Within SG4, CaPbTe2 (P4/mmm) is found to have a formation enthalpy of -0.97 eV atom⁻¹.

Within PET-MAD-S 1.6 (machine-learned potential), YAu4Ag2 (I4/mmm) (+1% equibiaxial strain in (001)) is found to have a volume of 19.7 Å^3/atom.

RbMgCrCl6 (P312) was studied in GGA-PBEsol, where its largest atomic spin magnetic moment equals 2.825 μ_B.

La2MnIr3P4 (P-4m2) was studied in GGA-PBEsol, where its volume equals 16.4 Å^3/atom.